Simulation summary

According to DFT (r2SCAN), a Zn atom (neighbours O at 1.94, 1.94, 1.99 and 2.05 Å; H at 2.13 Å; nearest metal Zn at 2.81 Å; 2.13 Å from the defect) at interstitial H (charge 0; as H on metal; nearest metals Zn at 1.8 Å, Zn at 2.1 Å, In at 2.6 Å, Zn at 2.8 Å and In at 3.1 Å) in a-InGaZnO4 model prepared by cooling at 3 K/ps (remark: a learned potential made the glass; the structure isn't a minimum in HSE06; this form is never the stable one in HSE06) has an atomic s spin population ρs in the PAW sphere of -0.006 electrons, a np↑ − np↓ within the atomic PAW sphere of -0.005 electrons and a d contribution to the atomic spin moment inside the PAW sphere of 0.018 electrons.